DFT results

Task: estimate the LDA result for the (100) surface of Ta4Mo3 in C2/m (15.2 Å film) (remark: doubtful: it includes the strain energy of another functional's geometry).
Answer: surface energy γ 3.25 J/m^2

Q: What does HSE06 give for Al3B2As5(11-20) surface in No. 160 (7.5 Å slab)?
A: The ionization potential (IP) is 5.59 eV.

Task: estimate the SG4 result for RhIrTi4 in No. 123.
Answer: average DOS within approximately ±0.2 eV of the Fermi level 0.435 states/eV per atom

Q: What does r²SCAN+rVV10 give for a Zn atom occupying a Ta lattice site (Zn(Ta)) in SnTa3 in No. 223 (sublattice concentration 1/24)?
A: The substitutional energy is 0.65 eV.

Task: estimate the PBEsol result for CoMnGe(11-20) surface in No. 194 (6.0 Å slab).
Answer: vacuum work function 4.78 eV

Q: What does HSE06 give for Fe4RuZr5(101) surface in No. 123 (9.3 Å slab)?
A: The average DOS within approximately ±0.2 eV of the Fermi level is 0.459 states/eV per atom, the spin polarization ratio near the Fermi energy is 3.83 % and the largest local spin magnetic moment μ_spin is 3.154 μB.

Task: estimate the HISS result for VAgRb2Se4(100) surface in No. 70 (5.9 Å slab).
Answer: ionization potential (IP) 4.33 eV

Q: What does PBEsol give for a P atom occupying a Se lattice site (P(Se)) in PbB2Se4 in No. 97 (sublattice concentration 1/16) (remark: doubtful: the moment doesn't fit the electron count, so bands are partly filled on this k-mesh)?
A: The theoretical maximum gap around the Fermi energy is 1.514 eV and the theoretical energy gap between occupied and unoccupied states is 0.000 eV.

Task: estimate the r²SCAN result for a neutral Ga antisite on the In site (Ga(In)) (site 2 of 5) in ordered In0.625Ga0.375As in No. 6 (32-site supercell).
Answer: mean outward NN displacement Δr around the defect -0.125 Å and largest displacement magnitude among host-lattice atoms 0.152 Å

Q: What does r²SCAN give for Mo5Ti4 in No. 139?
A: The average DOS within approximately ±0.4 eV of the Fermi level is 1.087 states/eV per atom.

Task: estimate the PET-OMat-S (machine-learned potential) result for Cd2Cu9Ca(100) surface in No. 127 (4.1 Å slab).
Answer: surface energy γ 1.25 J/m^2

Task: estimate the r²SCAN result for ordered Hf0.5Ti1.5V3Mo2 in No. 8.
Answer: V/N 15.1 Å³ per atom

Q: What does HSE06 give for a P atom occupying a N lattice site (P(N)) in Hf2CN in No. 141 (sublattice concentration 1/8)?
A: The average DOS within approximately ±0.4 eV of the Fermi level is 0.187 states/eV per atom.

Task: estimate the r²SCAN result for Ir5Sc4Y(101) surface in No. 123 (9.5 Å slab).
Answer: theoretical electronic band gap 0.00 eV

Q: What does PBEsol give for Al2LiSc2 in No. 127?
A: The average DOS within approximately ±0.4 eV of the Fermi level is 0.762 states/eV per atom, the arithmetic mean of the Voigt and Reuss shear moduli is 33.52 GPa, the polycrystalline Young's modulus (Hill) is 84.91 GPa, the elastic stiffness coefficient c11 is 75.42 GPa, the elastic stiffness coefficient c12 is 46.21 GPa and the elastic stiffness coefficient c13 is 52.11 GPa.

Task: estimate the PBEsol result for tetragonal AgCsCl2(100) surface (7.4 Å slab).
Answer: ionization potential (IP) 5.31 eV

Task: estimate the r²SCAN result for a Cd atom occupying a Ca lattice site (Cd(Ca)) in Ca4GeP in No. 123 (sublattice concentration 1/16).
Answer: substitutional energy 1.21 eV

Q: What does r²SCAN give for Cr3Co in Pm-3n?
A: The average DOS within approximately ±0.4 eV of the Fermi level is 0.899 states/eV per atom, the spin polarization ratio near the Fermi energy is 5.96 % and the largest local spin magnetic moment μ_spin is 1.467 μB.

Task: estimate the HSE06 result for the (11-20) surface of Ni3N in P6322 (4.5 Å film).
Answer: average DOS within approximately ±0.2 eV of the Fermi level 0.493 states/eV per atom

Task: estimate the r²SCAN+SOC result for Nb substituting for Zr in Zr2PdAl3 in R-3m (1 in 8).
Answer: average DOS within approximately ±0.4 eV of the Fermi level 0.781 states/eV per atom

Task: estimate the PBEsol result for Ni2FeNb in No. 139.
Answer: theoretical electronic band gap 0.00 eV

Q: What does r²SCAN+D3(BJ)-ATM+SOC give for a neutral vanadium antisite on the Al site in Al3VZr2 in No. 166 (relative to the pure elements, supercell of 24 atoms) (remark: doubtful: it includes the strain energy of another functional's geometry)?
A: The formation enthalpy is 0.94 eV.

Q: What does r²SCAN give for ordered Cd0.2Hg0.2Zn0.6Te in No. 160?
A: The orientationally averaged effective hole mass (harmonic average) is 0.200 m_e.

Q: What does HSE06 give for a Rh atom occupying a Mg lattice site (Rh(Mg)) (site 1 of 2) in Mg2SiO4 in No. 164 (sublattice concentration 1/12) (remark: doubtful: it includes the strain energy of another functional's geometry)?
A: The substitutional energy is 5.55 eV.

Q: What does HSE06 give for CoMnTe2 in No. 115 (remark: doubtful)?
A: The net spin moment is 0.50 μ_B/atom.

Task: estimate the PBEsol result for AlIrTcTa in No. 216.
Answer: average DOS within approximately ±0.2 eV of the Fermi level 0.052 states/eV per atom, arithmetic mean of the Voigt and Reuss shear moduli 137.4 GPa, polycrystalline Young's modulus (Hill) 351.8 GPa, elastic stiffness coefficient c11 454.3 GPa, elastic stiffness coefficient c12 172.0 GPa and elastic stiffness coefficient c44 135.0 GPa

Task: estimate the revM11 result for GaI2 in No. 5.
Answer: theoretical maximum gap around the Fermi energy 8.222 eV and theoretical energy gap between occupied and unoccupied states 8.222 eV

Task: estimate the HISS result for TaTi2Ge6(001) surface in No. 21 (6.7 Å slab).
Answer: vacuum work function 4.41 eV

Q: What does PBEsol give for an As atom occupying a Se lattice site (As(Se)) (next to 1 Mo and 2 Ti) in a sheet of MoTiSe4 (x_As = 12.5%)?
A: The average DOS within approximately ±0.4 eV of the Fermi level is 0.700 states/eV per atom.

Task: estimate the PET-OMAD-S (machine-learned potential) result for Sc8AsP5S2 in No. 71.
Answer: transverse acoustic velocity vT in polycrystalline form 4.109 km s⁻¹ and elastic-constant Debye temperature TD 517.0 K

Task: estimate the LAK result for Fe4Pt2Pd2GaSi2Ge in I4mm.
Answer: net spin moment 0.79 μ_B/atom

Q: What does PBEsol give for a neutral P antisite on the Cu site (P(Cu)) in Cu3PS4 in No. 215 (relative to the pure elements, supercell of 32 atoms)?
A: The formation enthalpy is 1.75 eV.